DFT results

RPBE on rescaled r²SCAN geometries predicts that a fluorine interstitial defect (F$_{\mathrm{i}}$) in hexagonal Ti$_5$Si$_3$ [P6$_3$/mcm, #193] (most stable site, F next to 6 Ti, F taken from F2 gas) (remark: not checked against measurements) has an energy of solution ΔE$_{sol}$ (ZPE not included) of -3.43 eV and an energy of solution corrected for zero-point vibrations using r2SCAN frequencies of -3.41 eV.